Computed values

Crystal, Symmetry, Functional, Hyperbolic window width [eV], Mean interband ε″ (800–2500 nm)
Sn4In3Ag2, No. 12, DFT (r2SCAN), 0.00, 80
Al4Au4Y3, No. 71, DFT (r2SCAN), 0.00, 34
Al10Ag2Sr, No. 69, DFT (r2SCAN), 0.00, 78
CaMg3In9, C2/m, DFT (r2SCAN), 0.00, 74
SnAuCu6, No. 187, DFT (r2SCAN), 0.00, 55
InIr5Sc6, No. 71, DFT (r2SCAN), 0.00, 75
AgPt3Ti8, No. 123, DFT (r2SCAN), 0.00, 39
Ba3Pt2Ga4, C2/m, DFT (r2SCAN), 0.00, 32
GaPt4Mg5, No. 123, DFT (r2SCAN), 0.00, 43
Al2Ni9Mn, No. 123, DFT (r2SCAN), 0.00, 44
Pt3LiB, No. 189, DFT (r2SCAN), 0.00, 28
AlPd3Sr2Ge4, No. 115, DFT (r2SCAN), 0.00, 34
Pd6GeAs2, No. 189, DFT (r2SCAN), 0.00, 32
Zn9Pd2La3, No. 71, DFT (r2SCAN), 0.00, 54
Ga2Zn2Au3, No. 12, DFT (r2SCAN), 0.00, 43
Cu3SrS3, No. 148, DFT (r2SCAN), 0.46, 4.2
Ag2Mg10Y, No. 69, DFT (r2SCAN), 0.00, 47
CaNi2Si, R-3m, DFT (r2SCAN), 0.84, 5.7
SnInHf6, No. 123, DFT (r2SCAN), 0.00, 48
Al3AuSc4, No. 123, DFT (r2SCAN), 0.00, 32
Bi6ZnBa2, No. 12, r2SCAN+rVV10, 0.00, 47
AuSb2Te, No. 166, r2SCAN+rVV10, 0.00, 56
PaSe5, No. 63, r2SCAN+rVV10, 0.26, 5.5
LaZn4, Cmcm, DFT (r2SCAN), 0.00, 48
ZnAu2La3, No. 123, DFT (r2SCAN), 0.00, 36
AlPt4La2Si3, No. 115, DFT (r2SCAN), 0.00, 33
Ni12Ca2Si7, No. 174, DFT (r2SCAN), 0.00, 47
Np2ClF6, No. 71, r2SCAN+U, 0.51, 0.10
RhVTi2, No. 123, DFT (r2SCAN), 0.00, 47
AlPdBa, No. 57, DFT (r2SCAN), 0.00, 28
GaNi6Y2, No. 12, DFT (r2SCAN), 0.00, 51
LaNiAg, Cmcm, DFT (r2SCAN), 0.00, 32